DFT results

Mo2O9S(001) (#2) was studied in r2SCAN+rVV10, where its semilocal ionisation energy equals 9.49 eV and its semilocal electron affinity equals 7.75 eV.
Within vdW-DF-cx, GeNF (#164) is found to have a computed band gap of 2.87 eV.
Ca5Sr2Rb2 (#164) was studied in r2SCAN+rVV10, where its energy of formation equals 0.07 eV per atom.
Within DFT-r2SCAN, CuAgSiSe3(110) (#9) is found to have a surface energy of 0.30 J/m².
Re4Ta3Ti(02-21) (#166) was studied in DFT-r2SCAN, where its surface energy equals 3.67 J/m².
Within r2SCAN+rVV10, GeSi4H2Br (C2/m) is found to have a density of 2.68 g/cm³ and a cohesive energy of 3.78 eV/atom.
HfSc6Se8 (#212) was studied in DFT-r2SCAN, where its density equals 5.64 g/cm³, its energy above competing phases equals 57 meV/atom, its cohesive energy equals 5.18 eV/atom and its states at Fermi level equals 0.24 per eV per atom.
Within DFT-r2SCAN, LiSr5Ag5MnAs6O24 (#1) (remark: the magnetic order is undecided) is found to have a net moment of 0.12 μB per atom.
Al3CuO6 (#146) was studied in r2SCAN+U, where its net moment equals 0.20 μB per atom.
Within a learned potential (on structures that it relaxed and DFT didn't), cubic pyrochlore calcium pyrotantalate (ion: O, by: vacancy, directions: 1) is found to have a migration barrier for O by vacancies along the easiest path, by a learned potential of 2.80 eV.
LaSe2 (P21/c) was studied in DFT-HSE06, where its energy of formation equals -1.97 eV per atom.
Within HSEsol, Sn3ZnO7 (#2) is found to have a computed least direct gap of 3.10 eV, a computed band gap with spin-orbit coupling of 3.06 eV, a density of 6.94 g/cm³ and an energy above competing phases of 50 meV/atom.
Within DFT-r2SCAN, SnCa2SrTe4 (#139) is found to have a net moment of 0.00 μB per atom.
Within r2SCAN+rVV10, Sr2Ba4C9 (#12) is found to have a bulk modulus of 60 GPa.
Within DFT-r2SCAN, a neutral Cu-site vacancy in GaCuZr (#216) is found to have a change of the net moment by a vacancy of 0.00 μB.
LuNi3B2 (P6/mmm) was studied in DFT-r2SCAN, where its density equals 9.63 g/cm³, its cohesive energy equals 5.61 eV/atom and its states at Fermi level equals 0.626 per eV per atom.